First-principles data

When F on the O site (FO) in sapphire (aluminum oxide) (-1 charge state, F relaxes to an interstitial-like position next to the vacated site) is calculated with HSE, the shortest F–Al distance among the neighbors of F and of its initial site is 1.74 Å, the F–Al bond-stretching force constant (closest Al atom among the neighbours of F and of its original site) is 13.3 eV/Å², the 2nd shortest F–Al distance, counting neighbors of F and of its unrelaxed position is 1.92 Å, the k_stretch(F–Al) for the 2nd nearest Al neighbouring F or its starting site is 3.0 eV/Å², the shortest F–O distance among the neighbors of F and of its initial site is 2.22 Å and the F–O bond-stretching force constant (closest O atom among the neighbours of F and of its original site) is 8.1 eV/Å².